Calculated properties

(0001) Au1 Bi8 Ni3 surface (R-3, rhombohedral), 11.2-Å-thick slab
functional: SG4
remark: doubtful: it includes the strain energy of another functional's geometry
surface energy σ: 0.90 J/m²

(001) Ni1 S4 V2 surface (C2/m, monoclinic), 10.4-Å-thick slab
functional: GGA-PBEsol
surface energy σ: 1.80 J/m²